Crystal  Space group  Theory  Remark  Result
KLaSeTe  R3m  DFT-PBEsol  -  B_0 30 GPa
tetragonal Mn2InSn  P4/mmm, no. 123  DFT (r2SCAN)  not the ground state; doubtful  heat of formation 0.1 eV atom⁻¹
orthorhombic FePt5  Cmmm, no. 65  HISS  -  calculated bandgap 0.0 eV
orthorhombic Ti2MoAl5  Pmm2, no. 25  hybrid DFT (HSE06)  -  heat of formation -0.4 eV atom⁻¹